Simulation summary

1. AcAlO₆Os (space group P312, No. 149): r²SCAN principal component of the electric field gradient at the osmium site -24.2 ×10²¹ V/m², η of the EFG at Os 0.20, Os NQCC (absolute value) 504 MHz, highest-frequency Os NQR line 253 MHz
2. BaF₆Ti (space group R3̄m, No. 166), Y_Ba, optimal growth conditions for forming the defect: r2SCAN with HSE06 band edges (remark: further charges may be stable) defect formation enthalpy with the Fermi energy at midgap -0.48 eV
3. BaO₃Zr (space group I4/mcm, No. 140), Nb_Zr: r2SCAN with HSE06 band edges (remark: further charges may be stable) ZPL position for hole capture by a center of charge 0 3.84 eV, relaxation energy for hole capture in charge state 0 0.92 eV, avg. phonon energy (h⁺ capture at q = 0) 83 meV, lower limit of the Huang-Rhys parameter for hole capture at q = 0 11.1, classical barrier for nonradiative hole capture in charge state 0 2.33 eV, emission peak energy for radiative hole capture in charge state 0 2.92 eV
4. monolayer PbI2 on Nb(100): r2SCAN+rVV10 with HSE06 band edges (remark: the sheet didn't stay whole; this method failed a lab check: a barrier's change between two contacts, against spectra) Φ_Bn 0.885 eV
5. cation-ordered rock-salt Li₃NbO₄, Cl_O, at (0.12, 0.12, 0.64), Wyckoff 24g, synthesis conditions most conducive to this defect: r2SCAN with HSE06 band edges defect formation enthalpy with the Fermi energy at midgap 0.76 eV
6. AuHf₄Rh (space group P4/mmm, No. 123), gold-197 Mössbauer spectra: r²SCAN Au quadrupole splitting -2.26 mm/s, principal component of the electric field gradient at the gold site -21.3 ×10²¹ V/m², η of the EFG at Au 0.00
7. amorphous Ni70W30: r²SCAN (remark: a learned potential made the glass; the density missed its lab check) tensile modulus 162.690 GPa, mean coordination by solid-angle shells 12.290, mean bond length by solid-angle shells 2.574 Å
8. In₀.₀₆₂₅Al₀.₅₆₂₅Ga₀.₃₇₅As/In₀.₄₃₇₅Al₀.₂₅Ga₀.₃₁₂₅P interface, strained to GaAs (001): HSE06 + spin-orbit coupling CBO (second layer relative to the first layer) -0.014 eV